| Compound | Symmetry | Method | Result |
|---|---|---|---|
| CaWON2 | P1 | r2SCAN shifted to the HSE06 gap | zero-frequency electronic refractive index 2.46; ion-clamped dielectric constant 6.07; refractive index at 589 nm 2.59; birefringence Δn at long wavelengths 0.421; optical birefringence at 589 nm 0.511; Abbe number V_d 16 |
| Ca2Bi | I4/mmm | r2SCAN+rVV10 shifted to the HSE06 gap | zero-frequency electronic refractive index 3.35; ion-clamped dielectric constant 11.2; refractive index at 589 nm 3.43; birefringence Δn at long wavelengths 0.260; optical birefringence at 589 nm 1.152; lowest photon energy with direct absorption coefficient α_dir ≥ 1 μm⁻¹ 0.71 eV |
| Br8 Ca2 Sn1 Sr1 | P2/m | r2SCAN+rVV10 shifted to the HSE06 gap | zero-frequency electronic refractive index 1.91; ion-clamped dielectric constant 3.64; refractive index at 589 nm 1.97; birefringence Δn at long wavelengths 0.026; optical birefringence at 589 nm 0.028; Abbe number V_d 19 |
| ordered Rb0.75Na0.25Pb | Cmcm | r2SCAN shifted to the HSE06 gap | zero-frequency electronic refractive index 3.82; ion-clamped dielectric constant 14.6; refractive index at 589 nm 3.75; birefringence Δn at long wavelengths 1.013; optical birefringence at 589 nm 1.610; lowest photon energy with direct absorption coefficient α_dir ≥ 1 μm⁻¹ 0.86 eV |
| Ba4 Br10 Pb1 | Immm | r2SCAN+rVV10 shifted to the HSE06 gap | zero-frequency electronic refractive index 1.89; ion-clamped dielectric constant 3.57; refractive index at 589 nm 1.94; birefringence Δn at long wavelengths 0.001; optical birefringence at 589 nm 0.000; Abbe number V_d 24 |
| Bi1 Sb1 Te3 | P21/m | r2SCAN shifted to the HSE06 gap+SOC | zero-frequency electronic refractive index 5.44; ion-clamped dielectric constant 29.6; refractive index at 589 nm 5.04; birefringence Δn at long wavelengths 0.942; optical birefringence at 589 nm 0.489; lowest photon energy with direct absorption coefficient α_dir ≥ 1 μm⁻¹ 0.54 eV |
| C13H10BrF3N2O2 | P-1 | r2SCAN+rVV10 shifted to the HSE06 gap | zero-frequency electronic refractive index 1.78; ion-clamped dielectric constant 3.17; refractive index at 589 nm 1.85; birefringence Δn at long wavelengths 0.507; optical birefringence at 589 nm 0.623; Abbe number V_d 13 |
| Mo1 N1 Na3 O3 | Pmn21 | r2SCAN shifted to the HSE06 gap | zero-frequency electronic refractive index 1.79; ion-clamped dielectric constant 3.19; refractive index at 589 nm 1.83; birefringence Δn at long wavelengths 0.174; optical birefringence at 589 nm 0.196; Abbe number V_d 27 |
| CoTi(SO4)3 | Cc | r2SCAN+U shifted to the HSE06 gap | zero-frequency electronic refractive index 1.77; ion-clamped dielectric constant 3.12; refractive index at 589 nm 1.83; birefringence Δn at long wavelengths 0.012; optical birefringence at 589 nm 0.017; Abbe number V_d 14 |
| Mg1 O4 Pt1 Zn1 | Imma | r2SCAN shifted to the HSE06 gap | zero-frequency electronic refractive index 2.16; ion-clamped dielectric constant 4.68; refractive index at 589 nm 2.23; birefringence Δn at long wavelengths 0.136; optical birefringence at 589 nm 0.143; lowest photon energy with direct absorption coefficient α_dir ≥ 1 μm⁻¹ 3.59 eV |
| I2 S2 U1 | C2/m | r2SCAN+rVV10 shifted to the HSE06 gap | zero-frequency electronic refractive index 2.17; ion-clamped dielectric constant 4.70; refractive index at 589 nm 2.27; birefringence Δn at long wavelengths 0.137; optical birefringence at 589 nm 0.173; lowest photon energy with direct absorption coefficient α_dir ≥ 1 μm⁻¹ 2.70 eV |
| Ba2 Ce1 In1 S5 | Cmc21 | r2SCAN+rVV10 shifted to the HSE06 gap | zero-frequency electronic refractive index 2.16; ion-clamped dielectric constant 4.67; refractive index at 589 nm 2.24; birefringence Δn at long wavelengths 0.042; optical birefringence at 589 nm 0.063; lowest photon energy with direct absorption coefficient α_dir ≥ 1 μm⁻¹ 2.35 eV |
| KLiTeI6 | P312 | r2SCAN shifted to the HSE06 gap+SOC | zero-frequency electronic refractive index 2.49; ion-clamped dielectric constant 6.19; refractive index at 589 nm 3.35; birefringence Δn at long wavelengths 0.091; optical birefringence at 589 nm 0.406; lowest photon energy with direct absorption coefficient α_dir ≥ 1 μm⁻¹ 2.10 eV |
| C12H12CuN4O4 | C2/c | r2SCAN+rVV10 shifted to the HSE06 gap | zero-frequency electronic refractive index 1.75; ion-clamped dielectric constant 3.07; refractive index at 589 nm 1.80; birefringence Δn at long wavelengths 0.131; optical birefringence at 589 nm 0.140; Abbe number V_d 21 |
| Cr1 F6 Tl2 | P-3m1 | r2SCAN+U shifted to the HSE06 gap | zero-frequency electronic refractive index 1.83; ion-clamped dielectric constant 3.35; refractive index at 589 nm 1.88; birefringence Δn at long wavelengths 0.026; optical birefringence at 589 nm 0.032; lowest photon energy with direct absorption coefficient α_dir ≥ 1 μm⁻¹ 2.52 eV |
| LiSrRuF6 | P312 | r2SCAN shifted to the HSE06 gap | zero-frequency electronic refractive index 1.52; ion-clamped dielectric constant 2.30; refractive index at 589 nm 1.53; birefringence Δn at long wavelengths 0.013; optical birefringence at 589 nm 0.013; Abbe number V_d 60 |
| S4 Ta1 Y1 | C2/c | r2SCAN+rVV10 shifted to the HSE06 gap | zero-frequency electronic refractive index 2.70; ion-clamped dielectric constant 7.29; refractive index at 589 nm 3.02; birefringence Δn at long wavelengths 0.253; optical birefringence at 589 nm 0.328; lowest photon energy with direct absorption coefficient α_dir ≥ 1 μm⁻¹ 2.52 eV |
| ordered HgI1.5Cl0.5 | Pmm2 | r2SCAN+rVV10 shifted to the HSE06 gap | zero-frequency electronic refractive index 2.29; ion-clamped dielectric constant 5.26; refractive index at 589 nm 2.57; birefringence Δn at long wavelengths 0.135; optical birefringence at 589 nm 0.269; lowest photon energy with direct absorption coefficient α_dir ≥ 1 μm⁻¹ 2.00 eV |
| zirconium trisulfide (ZrS3) | P21/m | r2SCAN+rVV10 shifted to the HSE06 gap | zero-frequency electronic refractive index 2.72; ion-clamped dielectric constant 7.41; refractive index at 589 nm 2.99; birefringence Δn at long wavelengths 0.223; optical birefringence at 589 nm 0.376; lowest photon energy with direct absorption coefficient α_dir ≥ 1 μm⁻¹ 2.35 eV |
| C6H22Cl7N4Rh | C2/c | r2SCAN+rVV10 shifted to the HSE06 gap | zero-frequency electronic refractive index 1.74; ion-clamped dielectric constant 3.04; refractive index at 589 nm 1.78; birefringence Δn at long wavelengths 0.015; optical birefringence at 589 nm 0.017; Abbe number V_d 30 |
| Ag2 Ge1 In2 O6 | C2/m | r2SCAN shifted to the HSE06 gap | zero-frequency electronic refractive index 1.98; ion-clamped dielectric constant 3.93; refractive index at 589 nm 2.04; birefringence Δn at long wavelengths 0.046; optical birefringence at 589 nm 0.050; lowest photon energy with direct absorption coefficient α_dir ≥ 1 μm⁻¹ 3.45 eV |
| Ag2 S4 Tl1 V1 | I-42m | r2SCAN shifted to the HSE06 gap | zero-frequency electronic refractive index 3.44; ion-clamped dielectric constant 11.9; refractive index at 589 nm 2.80; birefringence Δn at long wavelengths 0.132; optical birefringence at 589 nm 1.123; lowest photon energy with direct absorption coefficient α_dir ≥ 1 μm⁻¹ 0.82 eV |
| C2H10AlB5N2O10 | Pc | r2SCAN+rVV10 shifted to the HSE06 gap | zero-frequency electronic refractive index 1.52; ion-clamped dielectric constant 2.32; refractive index at 589 nm 1.53; birefringence Δn at long wavelengths 0.032; optical birefringence at 589 nm 0.033; Abbe number V_d 85 |
| Ag2PdCl6 | Pnnm | r2SCAN shifted to the HSE06 gap | zero-frequency electronic refractive index 2.81; ion-clamped dielectric constant 7.91; refractive index at 589 nm 2.74; birefringence Δn at long wavelengths 0.655; optical birefringence at 589 nm 1.187; lowest photon energy with direct absorption coefficient α_dir ≥ 1 μm⁻¹ 1.43 eV |
| F8 Rb3 Tl3 Zn1 | R-3m | r2SCAN shifted to the HSE06 gap | zero-frequency electronic refractive index 1.65; ion-clamped dielectric constant 2.73; refractive index at 589 nm 1.69; birefringence Δn at long wavelengths 0.009; optical birefringence at 589 nm 0.015; Abbe number V_d 29 |
| Br6 Mg1 Tb1 Tl1 | P-31c | r2SCAN+rVV10 shifted to the HSE06 gap | zero-frequency electronic refractive index 1.90; ion-clamped dielectric constant 3.60; refractive index at 589 nm 1.95; birefringence Δn at long wavelengths 0.006; optical birefringence at 589 nm 0.005; Abbe number V_d 24 |
| ordered CdSnAs1.5P0.5 | C2 | r2SCAN+rVV10 shifted to the HSE06 gap | zero-frequency electronic refractive index 3.52; ion-clamped dielectric constant 12.4; refractive index at 589 nm 4.33; birefringence Δn at long wavelengths 0.082; optical birefringence at 589 nm 0.130; lowest photon energy with direct absorption coefficient α_dir ≥ 1 μm⁻¹ 0.65 eV |
| Cd2 F6 Mg1 | P42/mnm | r2SCAN shifted to the HSE06 gap | zero-frequency electronic refractive index 1.48; ion-clamped dielectric constant 2.20; refractive index at 589 nm 1.49; birefringence Δn at long wavelengths 0.024; optical birefringence at 589 nm 0.025; Abbe number V_d 75 |
| Ag1 Cu1 F6 Hg1 | P42nm | r2SCAN shifted to the HSE06 gap | zero-frequency electronic refractive index 3.11; ion-clamped dielectric constant 9.65; refractive index at 589 nm 1.07; birefringence Δn at long wavelengths 0.605; optical birefringence at 589 nm 0.240; lowest photon energy with direct absorption coefficient α_dir ≥ 1 μm⁻¹ 0.79 eV |
| F3 N1 Sr3 | Pm-3m | r2SCAN shifted to the HSE06 gap | zero-frequency electronic refractive index 1.77; ion-clamped dielectric constant 3.15; refractive index at 589 nm 1.89; lowest photon energy with direct absorption coefficient α_dir ≥ 1 μm⁻¹ 2.32 eV; computed E_onset − E_g 0.06 eV; lowest photon energy with direct absorption coefficient α_dir ≥ 10 μm⁻¹ 3.20 eV |
| F8 Hg1 K3 Na3 | R-3m | r2SCAN shifted to the HSE06 gap | zero-frequency electronic refractive index 1.43; ion-clamped dielectric constant 2.03; refractive index at 589 nm 1.44; birefringence Δn at long wavelengths 0.004; optical birefringence at 589 nm 0.005; Abbe number V_d 62 |
| Ac2 In1 Mn1 O6 | C2/m | r2SCAN+U shifted to the HSE06 gap | zero-frequency electronic refractive index 2.11; ion-clamped dielectric constant 4.45; refractive index at 589 nm 2.18; birefringence Δn at long wavelengths 0.103; optical birefringence at 589 nm 0.110; lowest photon energy with direct absorption coefficient α_dir ≥ 1 μm⁻¹ 2.91 eV |